First-principles data

Within HSE, rhombohedral Bi2FeAlO6 [R3, rhombohedral] (+6.75% [1-100]/[0001] shear strain) is found to have a largest on-site spin moment of 4.186 Bohr magnetons.

Within GGA-PBE, NbTi3O8 [C222] is found to have a largest on-site spin moment of 0.160 Bohr magnetons.

CoLaO<sub>6</sub>Sr<sub>3</sub> [R-3c] was studied in r²SCAN, where its largest on-site spin moment equals 0.000 Bohr magnetons.

F<sub>7</sub>Hg<sub>2</sub>NaNi [Imma] was studied in PBE+U, where its largest on-site spin moment equals 1.850 Bohr magnetons.

FeMnO<sub>6</sub>Sr<sub>2</sub> [P4/mmm] was studied in HSEsol, where its largest on-site spin moment equals 3.551 Bohr magnetons.

BFeO<sub>4</sub>Pt [Pnma] was studied in r²SCAN, where its largest on-site spin moment equals 4.090 Bohr magnetons.

Ca<sub>3</sub>FeN<sub>3</sub> [P6<sub>3</sub>/m] was studied in GGA-PBEsol, where its largest on-site spin moment equals 1.701 Bohr magnetons.

Mn<sub>2</sub>O<sub>7</sub>Y<sub>2</sub> [Fd-3m] (opposite spins on successive (001) layers) was studied in PBEsol+U, where its largest on-site spin moment equals 2.827 Bohr magnetons.

GdBi2O4Br [P4/mmm] was studied in GGA-PBE, where its largest on-site spin moment equals 6.770 Bohr magnetons.

Within GGA-PBE, Nb<sub>2</sub>NiO<sub>8</sub>Sn [C2/m] (ε<sub>biax</sub> = +1% in the (001) plane) is found to have a largest on-site spin moment of 1.579 Bohr magnetons, a strain energy of 1.323 meV/atom and a mean biaxial stress (tension positive) of 1.773 GPa.

Within r²SCAN, Cd4Fe6O13 [Fmm2] is found to have a largest on-site spin moment of 3.970 Bohr magnetons.

K<sub>4</sub>O<sub>12</sub>V<sub>2</sub>Zr<sub>3</sub> [P-3m1] was studied in PBE+U, where its largest on-site spin moment equals 1.140 Bohr magnetons.